Simulation summary

am-InGaZnO₄, O atom (neighbours In at 2.12 Å (which has 4 O), Ga at 2.12 Å (6 O), In at 2.13 Å (6 O), In at 2.42 Å (6 O); 2.21 Å from the defect) at an O vacancy (charge +2; the missing O was bonded to 3 In and 1 Ga; nearest metals In at 2.1 Å, Ga at 2.3 Å, In at 2.5 Å, In at 3.0 Å and Ga at 3.3 Å), 1 eV broadening, energy scale calibrated to ZnO's measured peak; LAK with a full core hole on r2SCAN geometries (remark: such values missed their lab check; a learned potential made the glass; includes a lasting rearrangement of the glass); onset of the O K-edge absorption (where the cross-section reaches 0.25 Mb) 531.28 eV; centroid of the O K-edge absorption (over 528 to 548 eV) 538.35 eV; peak energy of the O K-edge absorption (1st of 2 peaks) 534.7 eV; peak energy of the O K-edge absorption (2nd of 2 peaks) 546.9 eV